With PBEsol on r2SCAN+rVV10 geometries, we obtain for an isolated slab with 6 metal-atom layers built from bulk ferroelectric Pca21 HfO2 in the (111) orientation (c as the polar axis, unpassivated) (remark: not checked against measurements; includes the effect of the field from its faces' net charge) an excess energy per surface area (mean of both faces, relative to the crystal) of 1.459 J/m² and an energy relative to the bulk monoclinic (P21/c) phase of 400.8 meV per cation.
Calculations on calcium-doped ZrO2 in the polar Pca2_1 phase, Ca on 3.12% of cation sites with compensating V_O on 1.56% of O sites (zero stress, single Zr31CaO63 SQS, single domain, axis 1 ∥ long axis, axis 3 ∥ P (fluorite reference)) with r2SCAN (remark: not checked against measurements) yield a piezoelectric constant e33 of -1.29 C/m², a piezoelectric constant e31 of -1.59 C/m², a piezoelectric constant e32 of -1.83 C/m², a piezoelectric constant e15 of -0.26 C/m² and a piezoelectric constant e24 of 0.69 C/m².
Calculations on indium gallium zinc oxide (R3m, rhombohedral) (ordered structure model, 300 K, RTA) with r2SCAN + Boltzmann transport (3- and 4-phonon and isotope scattering) (remark: the real, disordered material conducts heat much less well) yield a phonon frequency (below which 10% of the heat is carried) of 0.46 THz, a phonon frequency (below which 50% of the heat is carried) of 1.8 THz and a phonon frequency (below which 90% of the heat is carried) of 5.0 THz.
With DD-RSH-CAM + a hydrogenic model with r2SCAN's band mass, we obtain for S on the N site (SN) in wurtzite indium nitride (remark: an unsure finite-size correction; this method missed its lab check) a transition level above valence band (+1/0) of 0.68 eV and a transition level below conduction band (+1/0) of 0.00 eV.
Calculations on Al(Me-amd)Cl2 adsorbed on Al/Ni-terminated NiAl(110) (Me-amd: N,N'-dimethylacetamidinate) with rev-vdW-DF2 yield a zero-point energy change on adsorption of 0.03 eV, a net Bader charge on the adsorbate of -0.31 e, a work function change on adsorption (one adsorbate per 0.94 nm²) of -0.84 eV and a highest harmonic wavenumber of the adsorbate of 3070 cm-1.
Calculations on the Langmuir–Hinshelwood step HCl(a) + O(a) → OH(a) + Cl(a) on the Ni-terminated (100) face of delta-phase Ni2Si (cell edges ordered b < a < c) with rev-vdW-DF2 (remark: this method missed its lab check) yield an activation barrier from the separately adsorbed reactants of 0.21 eV.
With PW6B95-D3(BJ)//ωB97X-D3(BJ), we obtain for the gas-phase reaction SiCl(CH3)3 + SiH(OSiH3)3 → SiH(CH3)3 + SiCl(OSiH3)3 (second reactant: a molecular model of a hydride; surface modeled: silica) (remark: not checked against measurements) a reaction enthalpy at 298 K of 12.0 kJ/mol.
Calculations on a free pair of neutral beryllium and tellurium atoms (lowest state found, classical two-body scattering using the repulsive portion of V(R), COM collision energy) with scalar-relativistic ωB97M-V (remark: not checked against measurements) yield a momentum-transfer cross section (at 100 eV) of 2.56 Å², a momentum-transfer cross section (at 300 eV) of 1.38 Å², a momentum-transfer cross section (at 1000 eV) of 0.613 Å² and a momentum-transfer cross section (at 3000 eV) of 0.252 Å².
With ωB97M-V//r2SCAN+rVV10, we obtain for MoO2Br2 adsorbed on amorphous SiO2 with 4.1 OH per nm² (1.45 nm² cell) (remark: not checked against measurements; one patch of a glass that a learned potential made; the slab has a lower form) a molecular adsorption energy (negative if bound) of -0.86 eV.
With HSE06 (partly with r2SCAN force constants) + T-matrix and Boltzmann transport, we obtain for an Al interstitial (Al_i) in 4H-silicon carbide (P6_3mc, hexagonal) (4H structure, charge state +3, electron-phonon scattering not included, defect density 1e20 cm^-3) (remark: the same calculation in r2SCAN missed its lab check on dopants that give free carriers; the defect's scattering is probably a little low) a lattice thermal conductivity at 300 K (perpendicular to c) of 293 W/(m K) and a lattice thermal conductivity at 300 K (along c) of 259 W/(m K).
Calculations on the decomposition of surface-bound C2H4 to surface-bound CH2CH and H on Rh(111) with 6.0 coadsorbed CH3C per nm² (1.01 nm² surface supercell) with rev-vdW-DF2 (remark: not checked against measurements) yield a reaction energy (each species adsorbed separately) of -0.10 eV.
Calculations on the reaction O-H* + GaMe3 → O-GaMe2* + CH4 (first ligand exchange) on hydroxylated m-ZrO2(-111) (4.5 bridging OH nm⁻²) (surface cell area 1.33 nm²) with transition-state theory on RPBE//r2SCAN+rVV10 (remark: r2SCAN+rVV10 missed its lab check on barriers) yield a log10 of the rate of crossing the barrier in s⁻¹ (from the gas at 1 Torr, per free site, 100 °C) of -17.3, a log10 of the rate of crossing the barrier in s⁻¹ (from the gas at 1 Torr, per free site, 200 °C) of -13.9, a log10 of the rate of crossing the barrier in s⁻¹ (from the gas at 1 Torr, per free site, 300 °C) of -11.7 and a log10 of the rate of crossing the barrier in s⁻¹ (from the gas at 1 Torr, per free site, 400 °C) of -10.1.